Calculated properties

With HSE06 hybrid DFT, we obtain for the (11-20) surface of hexagonal Hf6 Ti2 Zr1 (P6/mmm) (slab thickness = 9.7 Å) (remark: doubtful: it includes the strain energy of another functional's geometry) a surface energy of 2.02 J/m2. With AM05, we obtain for Sc2Se3 (Pnma) (remark: doubtful: it includes the strain energy of another functional's geometry) an enthalpy of formation of -1.70 eV/atom. Calculations on the (100) surface of tetragonal B1 La1 N1 Pt1 (P4/nmm) (slab thickness = 7.6 Å) with r2SCAN meta-GGA yield a surface energy of 1.65 J/m2. With DFT (PBEsol), we obtain for a neutral Nb vacancy in TiNbC (R-3m) (24-atom cell, from the pure elements) an E_f of 4.50 eV. Calculations on a neutral boron vacancy (4-fold site) in hexagonal B3 Ir1 (P-6m2) (72-atom cell, Ir-rich growth conditions) with vdW-DF-cx (remark: doubtful: it includes the strain energy of another functional's geometry) yield an E_f of 0.26 eV. With r2SCAN meta-GGA, we obtain for a neutral germanium-on-iridium antisite (site 2 of 3) in tetragonal Ca2 Ge3 Ir4 Zn1 (P-4m2) (cell size N_atoms = 30) a DOS within ~0.4 eV of E_F of 0.391 states/eV per atom. With r2SCAN meta-GGA, we obtain for orthorhombic Mo7 Ta1 W1 (Imm2) an average distance d_avg from Mo to the 8 nearest atoms of 2.743 Å. Calculations on a cadmium dopant on an iron site in tetragonal Fe1 S4 Sc2 (I41/amd) (1 out of 4) with DFT (PBEsol) yield a unit-cell parameter a of 7.365 Å, a unit cell dimension c of 10.42 Å, a mean distance between the dopant and its 4 nearest neighbours of 2.462 Å and a change in average atomic volume of 2.502 %. Calculations on a neutral aluminum-on-antimony antisite (next to 4 Ga) in monoclinic Al1 As2 Ga3 Sb2 (Pm) (32-atom supercell, referenced to the pure elements) with r2SCAN meta-GGA yield an E_f of 1.70 eV. With HISS, we obtain for the (100) surface of orthorhombic B2 C1 Lu1 (Pbam) (slab thickness = 13.3 Å) a theoretical E_g of 0.00 eV. With DFT-LDA, we obtain for tetragonal Rh3 W2 Zn1 (P4/mmm) a DOS within ~0.4 eV of E_F of 0.584 states/eV per atom. With HSE06 hybrid DFT, we obtain for orthorhombic Cd1 Pb1 Se4 Sn2 (Pmmm) a theoretical occupied-unoccupied gap of 0.000 eV. With r2SCAN meta-GGA, we obtain for a (110) film of MnAu8Cu2 (about 8 Å thick (on the ordered crystal's own axes), with Pd for the outermost Au) (remark: doubtful: the result may have an error that comes from the set-up or the analysis) a largest single-site spin moment (m_max) of 4.350 μ_B. With PBEsol+DMFT, we obtain for the (10-10) surface of hexagonal Hf3 In3 Pd2 (P-62m) (slab thickness = 6.4 Å) a theoretical E_g of 0.00 eV. With vdW-DF-C09, we obtain for triclinic Cu1 O8 P2 Zn2 (P-1) a net magnetic moment μ of 0.08 μB per atom. With rMS-RPBEl, we obtain for tetragonal Ge2 Mo1 Si4 W2 (I4mm) a DOS within ~0.2 eV of E_F of 0.104 states/eV per atom. With DFT (PBEsol), we obtain for orthorhombic Co4 Ni1 (Immm) a min. optical phonon freq. at Γ (imag. as negative) of 122.6 cm⁻¹. With r2SCAN meta-GGA, we obtain for monoclinic Al5 As5 In1 Sb1 (Cm) a unit-cell parameter a of 15.30 Å, a unit-cell parameter b of 4.112 Å and a unit cell dimension c of 9.825 Å. Calculations on a gold dopant on a lead site in rhombohedral Cs4PbBr6 (1 out of 4) with optPBE-vdW (remark: doubtful: it includes the strain energy of another functional's geometry) yield a substitution energy of 3.10 eV. With HSE06+D3, we obtain for rhombohedral Cl1 Sb1 Se1 (R-3m) a theoretical direct gap E_g,dir of 1.401 eV and a directionally averaged hole effective mass (harmonic mean) of 1.333 m₀. With rVV10, we obtain for a sheet of Sn4GeS5Se5 (Cm) (1 layer) (remark: doubtful) an electron affinity (EA) of 5.90 eV. Calculations on the (10-10) surface of hexagonal Ga1 Mg2 Ru1 (P63/mmc) (slab thickness = 11.2 Å) with r2SCAN-L (remark: doubtful: it includes the strain energy of another functional's geometry) yield a surface energy of 1.51 J/m2. With SCAN+rVV10, we obtain for a neutral In vacancy (site 1 of 4) in In4Al3Sb7 (Cm) (42-atom cell, from the pure elements) (remark: doubtful: it includes the strain energy of another functional's geometry) an E_f of 2.43 eV. With MACE-MPA-0 (machine-learned potential), we obtain for cubic Fe1 Ga1 Ir1 Ti1 (F-43m) a volume of 13.6 Å³/atom. Calculations on Sc2Mn2CoAl (C2/m) with mBEEF (remark: doubtful: it includes the strain energy of another functional's geometry) yield an energy of mixing ΔE_mix (reference states: Sc2Mn3Al and Sc2Co3Al, both in space group R-3m) of -57.60 meV atom⁻¹. With HSE06 hybrid DFT, we obtain for a neutral copper interstitial in orthorhombic Ba1 Cu2 O3 (Cmmm) (cell size N_atoms = 36) a DOS within ~0.4 eV of E_F of 0.245 states/eV per atom. Calculations on an aluminum dopant on a nickel site (site 1 of 2) in tetragonal Ge1 Ni3 S4 (I-42m) (1 out of 12) with BEEF-vdW (remark: doubtful: it includes the strain energy of another functional's geometry) yield a substitution energy of -1.12 eV. Calculations on Se substituting for N in ZnCN2 (C2) (1 in 16) with r2SCAN+rVV10 yield a substitution energy of 2.62 eV. Calculations on the (110) surface of tetragonal In4 Nb1 Rh5 (P4/mmm) (slab thickness = 8.6 Å) with HSE06 hybrid DFT yield a theoretical E_g of 0.00 eV. Calculations on the (001) surface of antiferroelectric NaCN (slab thickness = 19.4 Å) with HISS yield an ionization energy of 8.81 eV. Calculations on a sulfur dopant on a bromine site in tetragonal Br1 F4 Li1 (I-4) (doped with 12.5% sulfur) with AM05 yield a theoretical widest band gap in the vicinity of the Fermi level of 1.258 eV and a theoretical occupied-unoccupied gap of 1.258 eV. With HSE06 hybrid DFT, we obtain for the (11-20) surface of trigonal Ge1 Se3 Sn2 (P3m1) (slab thickness = 6.2 Å) a nearest-neighbor distance averaged over all atoms of 2.580 Å, a distance between the top and bottom atomic planes of the slab of 4.051 Å and a minimum nearest-neighbour distance of 2.298 Å.